subsurface B interstitial in CoSi₂(110) (Co/Si termination), most stable subsurface site at depths of 2.15 to 4.3 Å, 1.2 B per nm² | rev-vdW-DF2 | maximum displacement of the host atoms: 1.11 Å | host deformation energy: 1.83 eV
AlIr [Pm3̄m, #221], Mg randomly substituted for Al, 25.0 defects per 100 lattice sites, i.e. 50% of the Al sublattice | DFT (PBEsol) | volumetric mass density: 13.0 g/cm3 | ΔV/V_0 vs. the defect-free crystal with equal site count (uncertainty ≥ 0.5 percentage points): 4.0 %
rock-salt AlN co-doped with 4.17 at.% Li and 4.17 at.% Ta (cation basis), unstressed, disorder represented by a single Al₄₄Li₂Ta₂N₄₈ quasirandom cell | DFT (PBEsol) (remark: the same calculation in r2SCAN+rVV10 missed its lab check) | energy relative to the wurtzite phase: 151.8 meV per formula unit
BP:Sn (F-43m, [Sn] = 1.3×10²¹ cm⁻³, 3.12% of the B sublattice), neutral dopants in a periodic supercell, undoped r2SCAN lattice parameters, without SOC | r2SCAN meta-GGA (remark: not checked against measurements) | Fermi level relative to the conduction band minimum of the undoped host at the same electron concentration with a jellium background: 0.305 eV
surface reaction CH₃OH_ads → CH₂OH_ads + H_ads on Mo(321) with 1.2 × 10¹⁴ cm⁻² of preadsorbed C₆H₆, cell cross-section 1.67 nm^2 | rev-vdW-DF2 (remark: this method missed its lab check on clean surfaces' barriers; any barrier to entering the layer is left out) | transition-state energy referenced to the vapour-phase reactant: -0.35 eV
non-crystalline In–Ga–Zn oxide with [In]:[Ga]:[Zn] = 1:2:1, In atom (with a share of the trapped electrons; neighbours O at 2.06, 2.14, 2.26 and 2.35 Å; nearest metal Ga at 2.60 Å; 3.8 Å from the defect) at interstitial H (charge -1; as a hydroxyl; nearest metals Zn at 2.3 Å, Zn at 2.4 Å, Zn at 2.6 Å, Ga at 2.8 Å and Ga at 3.5 Å) | r2SCAN meta-GGA (remark: not checked against measurements; a learned potential made the glass; metals trap two of the electrons, and in HSE06 such forms are almost never as stable as charge +1; includes a lasting rearrangement of the glass; without the cell's charged background, about 0.2 eV higher per unit of positive charge; with the core hole its sign may differ) | initial-state contribution to the In 1s binding energy shift from the average over In atoms in the defect-free film: 0.17 eV | initial-state chemical shift of the In 1s XPS binding energy from the same atom's defect-free value: 0.25 eV
InAlP2 (P-4m2) with Zn on 3.12% of the In sites (3.4×10²⁰ cm⁻³), ordered alloy, periodic array of neutral dopants, at the undoped r2SCAN lattice, no spin-orbit coupling | TASK on r2SCAN geometries (remark: not checked against measurements) | v_doped/v_undoped (band velocity at the Fermi surface, supercell folding corrected): 0.98 | Bloch character of the unfolded band at the Fermi energy: 87 % | Zn contribution to the band at the Fermi level: 2.7 % | pre-doping band weight on the replaced atom at E_F: 0.5 %
atomic H on the Ru(10-11) surface, 1.5 H atoms/nm², most stable site | rev-vdW-DF2 | lowest of the three vibrational frequencies of H (host atoms fixed): 680 cm⁻¹ | middle of the three vibrational frequencies of H (host atoms fixed): 730 cm⁻¹ | ν_max(H) (highest of 3 modes, fixed host): 1147 cm⁻¹
Al,P co-doped antipolar orthorhombic Pbca HfO₂ with 3.12% Al and 3.12% P on the cation sites, unstressed, disorder represented by a single Hf₃₀AlPO₆₄ quasirandom cell | r2SCAN+rVV10 | effective coordination of Al atoms: 5.6 | mean bond length of aluminum atoms: 1.971 Å | effective coordination of Hf atoms: 6.7 | mean bond length of hafnium atoms: 2.127 Å | effective coordination of P atoms: 3.9 | mean bond length of phosphorus atoms: 1.560 Å
Si dangling bond (backed by two O and one Si) with added CH3 near the interface of SiO2 on Si(001) (model 2), 0.9 Å from interface 1 on the amorphous SiO₂ side | r2SCAN meta-GGA (remark: one site in one model; the defect moves or rebonds away from this site; the site was built around H, so may be tight; a lower structure may be missing; its depth differs with its charge; not checked against measurements) | E_b (positive = bound) vs. free CH₃ radical, E_F = E_VBM of Si: 1.90 eV | binding energy (positive if bound) relative to a free CH₃ radical, Fermi level at mid-gap of Si: 2.28 eV | passivation energy relative to a free CH₃ radical (positive for binding), E_F at the conduction-band edge of Si: 2.66 eV
clean Rh(111), Cl atom (bonded to W, and to 2 Rh of the surface; Cl-W 2.89 Å, Cl-surface Rh 2.43 to 2.45 Å) of intact adsorbed WOCl4, adsorbed at a surface density of 1.01 × 10¹⁴ per cm² | r2SCAN ΔSCF on r2SCAN+rVV10 geometries (remark: its lab check passed, but had no case like this; partly dissociated, with a bond stretched by over 18%; at best metastable, as a reacted form is lower) | binding energy of the Cl 2p3/2 photoemission line (zero at the Fermi level, calibrated using one measured line): 198.36 eV
non-crystalline In–Ga–Zn oxide with [In]:[Ga]:[Zn] = 1:4:1, O atom (bonded to 1 In and 2 Ga; 3.28 Å from the defect) at an O vacancy holding one H (charge -1; as H on metal; the missing O was bonded to 2 Ga and 1 Zn; nearest metals Zn at 1.6 Å, Ga at 1.7 Å, Ga at 1.9 Å, Ga at 3.2 Å and Ga at 3.2 Å) | r2SCAN meta-GGA (remark: such values missed their lab check; a learned potential made the glass; metals trap two of the electrons, and in HSE06 such forms are almost never as stable as charge +1) | ¹⁷O C_Q: 5.24 MHz | quadrupole asymmetry parameter η: 0.64